DFT results

Compound & Symmetry & Case & Theory & Remark & Result \\
\hline
Sc$_3$Co$_2$Al$_4$ & P-6 & spin-paired calculation & DFT-LDA & - & DOS near E$_F$ (about ±0.2 eV) 0.704 states/eV per atom \\
Mg$_6$Rh$_2$Pt & P-3m1 & ε$_{biax}$ = +2% in the (0001) plane, all other strains zero & r²SCAN & - & DOS near E$_F$ (about ±0.2 eV) 0.279 states/eV per atom; E$_{strained}$ − E$_{unstrained}$ 8.794 meV per atom; average in-plane stress (tensile positive) 4.128 GPa \\
YNi$_2$Ga & P6$_3$/mmc & biaxially strained by -1.5% in the (0001) plane & BEEF-vdW & - & DOS near E$_F$ (about ±0.2 eV) 0.597 states/eV per atom; E$_{strained}$ − E$_{unstrained}$ 5.768 meV per atom; average in-plane stress (tensile positive) -3.494 GPa \\
CaInF$_6$ & Fm-3m & - & LDA+SOC & doubtful: the average over energy may be far from the value at the Fermi level itself, and can even change the other way & DOS near E$_F$ (about ±0.2 eV) 1.637 states/eV per atom \\
Rh$_3$Cu$_2$ & R-3m & - & GGA-PBEsol & - & DOS near E$_F$ (about ±0.2 eV) 1.055 states/eV per atom; Voigt–Reuss–Hill shear modulus 113.2 GPa; modulus of elasticity (Hill average) 292.7 GPa; elastic stiffness coefficient c$_{11}$ 427.4 GPa; elastic stiffness coefficient c$_{12}$ 151.5 GPa; elastic stiffness coefficient c$_{13}$ 140.8 GPa \\
Zr$_3$AlN & Cmcm & - & MS0 & - & DOS near E$_F$ (about ±0.2 eV) 0.533 states/eV per atom \\
CdTlSbS & R3m & - & BLYP & - & DOS near E$_F$ (about ±0.2 eV) 0.096 states/eV per atom; Voigt–Reuss–Hill shear modulus 13.63 GPa; modulus of elasticity (Hill average) 36.09 GPa; elastic stiffness coefficient c$_{11}$ 55.88 GPa; elastic stiffness coefficient c$_{12}$ 25.86 GPa; elastic stiffness coefficient c$_{13}$ 21.03 GPa \\
TiSnSSe$_3$ & Cm & biaxially strained by +2% in the (100) plane & rev-vdW-DF2 & - & DOS near E$_F$ (about ±0.2 eV) 0.368 states/eV per atom; E$_{strained}$ − E$_{unstrained}$ 5.445 meV per atom; average in-plane stress (tensile positive) 1.514 GPa \\
CoNi$_2$Cu$_2$Al$_5$ & P4mm & - & vdW-DF-cx & - & DOS near E$_F$ (about ±0.2 eV) 0.342 states/eV per atom; spin polarization near E$_F$ 3.12 %; max. atomic spin moment m$_s$ 0.448 Bohr magnetons \\
GdCo$_2$Ge$_2$ & I4/mmm & - & GGA-PBEsol & not the ground state & DOS near E$_F$ (about ±0.2 eV) 0.692 states/eV per atom; spin polarization near E$_F$ 7.74 %; max. atomic spin moment m$_s$ 6.953 Bohr magnetons \\
Ni$_3$Cu$_3$Ga$_2$ & Pmmm & - & HSE & - & DOS near E$_F$ (about ±0.2 eV) 0.192 states/eV per atom \\
Nb$_3$MoAl$_2$C$_2$ & P3m1 & - & vdW-DF-cx & - & DOS near E$_F$ (about ±0.2 eV) 0.392 states/eV per atom \\
AlB$_4$P$_4$Sb & Imm2 & - & GGA-PBEsol & - & DOS near E$_F$ (about ±0.2 eV) 0.059 states/eV per atom \\
Ba$_6$MgPbO$_2$ & Fm-3m & biaxially strained by +2% in the (001) plane & HSE & - & DOS near E$_F$ (about ±0.2 eV) 0.798 states/eV per atom; E$_{strained}$ − E$_{unstrained}$ 2.870 meV per atom; average in-plane stress (tensile positive) 0.663 GPa \\
TaRhCu4 & F-43m & - & optB88-vdW & - & DOS near E$_F$ (about ±0.2 eV) 0.319 states/eV per atom; Voigt–Reuss–Hill shear modulus 84.12 GPa; modulus of elasticity (Hill average) 222.2 GPa; elastic stiffness coefficient c$_{11}$ 336.4 GPa; elastic stiffness coefficient c$_{12}$ 141.6 GPa; elastic stiffness coefficient c$_{44}$ 76.26 GPa \\
elemental iron & R-3m & - & r2SCAN+rVV10 & - & DOS near E$_F$ (about ±0.2 eV) 1.268 states/eV per atom; average band velocity magnitude at E$_F$ 3.136 10⁵ m/s \\
RuIrAg$_3$Al$_5$ & Cm & - & r2SCAN+SOC & - & DOS near E$_F$ (about ±0.2 eV) 0.301 states/eV per atom \\
BaPt2Si & Pmmn & - & optPBE-vdW & - & DOS near E$_F$ (about ±0.2 eV) 0.388 states/eV per atom \\
D019 MoCo$_3$ & P6$_3$/mmc & biaxially strained by +1% in the (0001) plane & HSE & doubtful: the cells may be in different spin or electronic states, so their differences needn't come from the stated change & DOS near E$_F$ (about ±0.2 eV) 0.511 states/eV per atom; spin polarization near E$_F$ 19.31 % \\
K2Cu & P6/mmm & - & WC & - & DOS near E$_F$ (about ±0.2 eV) 0.382 states/eV per atom; average band velocity magnitude at E$_F$ 6.493 10⁵ m/s \\
TiNiSi$_4$ & F222 & same cell size and shape as TiNiGe$_4$ & HSEsol+SOC & - & DOS near E$_F$ (about ±0.2 eV) 0.378 states/eV per atom \\
YHfN$_2$ & R-3m & - & GGA-PBEsol & - & DOS near E$_F$ (about ±0.2 eV) 0.216 states/eV per atom; average band velocity magnitude at E$_F$ 8.999 10⁵ m/s \\
Cu5Sn & R32 & - & LDA (VWN) & - & DOS near E$_F$ (about ±0.2 eV) 0.283 states/eV per atom \\
Ni$_4$In$_2$Sn & R-3m & - & vdW-DF-cx & - & DOS near E$_F$ (about ±0.2 eV) 0.847 states/eV per atom \\